Simulation summary

We ran DFT (PBEsol) on ordered FeSn0.5Ge0.5 (Fm-3m, cubic) and found that its D_calc is 9.499 g/cm3, its mean nearest-neighbor separation is 2.581 Å, its unit-cell parameter a is 5.962 Å and its average Sn-site bond length (8 nearest neighbors) is 2.581 Å. We ran DFT (r2SCAN) on Ag3NbSeTe3 (R3m, rhombohedral) and found that its D_calc is 5.654 g/cm3, its mean nearest-neighbor separation is 2.617 Å, its unit-cell parameter a is 8.867 Å, its lattice parameter c is 11.37 Å and its average Ag-site bond length (6 nearest neighbors) is 2.878 Å. We ran DFT (r2SCAN) on Au3In (Pmmn) (at 9 GPa) and found that its D_calc is 16.90 g/cm3 and its ΔV/V0 is -5.823 %. We ran DFT (r2SCAN) on WNb2VC4 (Pmm2, orthorhombic) and found that its D_calc is 9.065 g/cm3, its mean nearest-neighbor separation is 2.180 Å, its unit-cell parameter a is 2.972 Å, its unit-cell parameter b is 5.611 Å, its lattice parameter c is 5.149 Å and its average Nb-site bond length (6 nearest neighbors) is 2.253 Å. We ran hybrid DFT (HSE06) on CsRbLi2SnSe4 (P2, monoclinic) and found that its D_calc is 3.886 g/cm3, its mean nearest-neighbor separation is 2.813 Å, its unit-cell parameter a is 6.364 Å, its unit-cell parameter b is 6.336 Å, its lattice parameter c is 7.661 Å and its cell angle beta (conventional cell) is 112.7 °. When BaLaPt2Bi2 (P-3m1, trigonal) is calculated with DFT (r2SCAN), the D_calc is 10.25 g/cm3, the mean nearest-neighbor separation is 2.968 Å, the unit-cell parameter a is 4.685 Å, the lattice parameter c is 9.239 Å and the average Pt-site bond length (3 nearest neighbors) is 2.737 Å. We ran DFT (r2SCAN) on PdAu3 (I4/mmm) and found that its D_calc is 17.21 g/cm3, its mean nearest-neighbor separation is 2.858 Å, its unit-cell parameter a is 4.121 Å, its lattice parameter c is 7.925 Å and its average Au-site bond length (12 nearest neighbors) is 2.877 Å. When TiHfSb (I4/mmm) is calculated with DFT (r2SCAN), the D_calc is 9.299 g/cm3, the mean nearest-neighbor separation is 2.809 Å, the unit-cell parameter a is 4.086 Å, the lattice parameter c is 14.90 Å and the average Hf-site bond length (12 nearest neighbors) is 3.035 Å. We ran DFT (r2SCAN) on B2Al3P3Sb2 (R3m) and found that its D_calc is 3.662 g/cm3, its mean nearest-neighbor separation is 2.266 Å, its unit-cell parameter a is 3.799 Å, its lattice parameter c is 47.78 Å and its average B-site bond length (4 nearest neighbors) is 2.255 Å. When InAl4AsPSb3 (Cm, monoclinic) is calculated with hybrid DFT (HSE06), the D_calc is 4.284 g/cm3, the mean nearest-neighbor separation is 2.536 Å, the unit-cell parameter a is 13.99 Å, the unit-cell parameter b is 4.241 Å, the lattice parameter c is 10.40 Å and the cell angle beta (conventional cell) is 119.4 °. We ran DFT (r2SCAN) on Mg2LuZn4 (I4/mmm, tetragonal) and found that its D_calc is 6.493 g/cm3, its mean nearest-neighbor separation is 2.659 Å, its unit-cell parameter a is 6.735 Å, its lattice parameter c is 5.470 Å and its average Lu-site bond length (20 nearest neighbors) is 3.356 Å. When NaCdSb (P63/mmc, hexagonal) is calculated with hybrid DFT (HSE06), the D_calc is 4.937 g/cm3, the mean nearest-neighbor separation is 3.019 Å, the unit-cell parameter a is 4.796 Å, the lattice parameter c is 8.682 Å and the average Na-site bond length (12 nearest neighbors) is 3.519 Å. When La3AuIn2 (P4/mmm, tetragonal) is calculated with DFT (r2SCAN), the D_calc is 7.897 g/cm3, the mean nearest-neighbor separation is 3.351 Å, the unit-cell parameter a is 3.771 Å, the lattice parameter c is 12.47 Å and the average In-site bond length (14 nearest neighbors) is 3.648 Å. We ran DFT (r2SCAN) on NaGeH3 (P21/m) and found that its D_calc is 2.366 g/cm3, its mean nearest-neighbor separation is 1.768 Å, its unit-cell parameter a is 4.486 Å, its unit-cell parameter b is 4.975 Å, its lattice parameter c is 6.223 Å and its cell angle beta (conventional cell) is 94.69 °. When Pd3Cu2AuIn6 (R-3, rhombohedral) is calculated with DFT (r2SCAN), the D_calc is 9.135 g/cm3, the mean nearest-neighbor separation is 2.665 Å, the unit-cell parameter a is 7.266 Å, the lattice parameter c is 15.89 Å, the average distance from Au to its 8 nearest neighbors is 2.784 Å and the average distance from Cu to its 8 nearest neighbors is 2.708 Å. We ran DFT (r2SCAN) on YLu3Sb2Se2 (Cm, monoclinic) and found that its D_calc is 8.271 g/cm3, its mean nearest-neighbor separation is 2.911 Å, its unit-cell parameter a is 13.75 Å, its unit-cell parameter b is 4.171 Å, its lattice parameter c is 7.219 Å and its cell angle beta (conventional cell) is 100.0 °.